DFT results

1. clean (-111)-oriented monoclinic ZrO2 surface, N atom (bonded to 2 C and Hf; one of 2 alike) of intact adsorbed Hf(NEtMe)4, adsorbate coverage of 0.75 per nm²: r2SCAN+rVV10 shortest bond length N-C 1.45 Å, longest bond length N-C 1.46 Å, bond length N-Hf 2.09 Å, height above the adsorbate-free surface's top heavy atom 2.7 Å
2. 4H-SiC in P6_3mc, substitutional Ba on the Si site, 4H phase, silicon k position, q = -2, 1×10²⁶ defects/m³, no scattering by free electrons or holes: r2SCAN + T-matrix and Boltzmann transport (remark: this method missed its lab check on dopants that give free carriers) mean phonon-defect scattering rate from the mass change alone (2 THz) 1.5 ns⁻¹, mean phonon-defect scattering rate from the mass change alone (3 THz) 13 ns⁻¹, mean phonon-defect scattering rate from the mass change alone (4 THz) 110 ns⁻¹, mean phonon-defect scattering rate from the mass change alone (6 THz) 240 ns⁻¹, mean phonon-defect scattering rate from the mass change alone (8 THz) 71 ns⁻¹, mean phonon-defect scattering rate from the mass change alone (12 THz) 65 ns⁻¹
3. a-Ta2O5 (4.7 OH/nm²), (ethylcyclopentadienyl)(pyrrolyl)ruthenium adsorbed, A = 1.27 nm², P = 10 Pa: transition-state theory on rev-vdW-DF2//r2SCAN+rVV10 (remark: not checked against measurements; one patch of a glass that a learned potential made; the slab has a lower form) log10 of the equilibrium fractional coverage by the intact molecule, ignoring reactions (250 °C) 0.0
4. amorphous InGaZnO4 of low density (5.53 g/cm³), O atom (bonded to 2 Ga and 1 Zn; 3.93 Å from the defect) at interstitial H (charge +1; as a hydroxyl; nearest metals Ga at 2.3 Å, Ga at 2.3 Å, Zn at 2.5 Å, In at 2.9 Å and In at 3.0 Å): r²SCAN (remark: such values missed their lab check; a learned potential made the glass; includes a lasting rearrangement of the glass) quadrupole coupling C_Q of ¹⁷O 4.60 MHz, field-gradient asymmetry η 0.74
5. OH-terminated Cu2O(100) (5.6 bridging groups per nm², a model for native Cu oxide) relative to OH-terminated amorphous SiO2 (4.1 groups per nm²), initial uptake of tetrakis(dimethylamido)titanium with no inhibitor, precursor partial pressure 10 Pa: transition-state theory on HSE06-D3(BJ)//r2SCAN+rVV10 (no better than guessing on published processes) (remark: r2SCAN+rVV10 missed its lab check on sticking probabilities; first steps on ideal surfaces, not a film's selectivity; one patch of a glass that a learned potential made; the slab has a lower form; this approach missed its lab check on selectivity; uptake on SiO2 may be too high) log10 of the uptake rate on oxidised Cu over that on SiO2 (150 °C) 0.0, log10 of the uptake rate on oxidised Cu over that on SiO2 (250 °C) 0.0, log10 of the uptake rate on oxidised Cu over that on SiO2 (350 °C) 0.1
6. oxygen interstitial (O_i) in amorphous In-Zn oxide with In:Zn = 2:1, at a site where it rests at charge 0 as a peroxide ion, with O bonded to Zn at 2.02 Å, In at 2.31 Å, and O bonded to In at 2.12 Å, Zn at 2.15 Å, Zn at 2.16 Å: DD-PBE0 (remark: a learned potential made the glass; not checked against measurements, and a related check on crystals missed; one site in one model) transition level below conduction band (0/-2) 0.77 eV, transition level above valence band (0/-2) 1.71 eV
7. diamond cubic Si in Fd-3m, Ge on Si's site next to N on Si's site, charge 0, spin 1/2, about C3v symmetry, nucleus: Si with 4 Si at 2.35 to 2.36 Å, 7.6 Å from the atom with the most spin, mean of 3 alike: HSE (remark: sensitive to the k-mesh) net spin on the atom (in its Voronoi cell) 0.007 electrons, net s spin on the atom (in its PAW sphere) 0.001 electrons, net p spin on the atom (in its PAW sphere) 0.002 electrons
8. the reaction NH3* + I* → NH2* + HI* on Ir(111): rev-vdW-DF2 (remark: this method missed its lab check; no saddle, and the path may rise further) energy of the proposed path's top above the separately adsorbed reactants 2.74 eV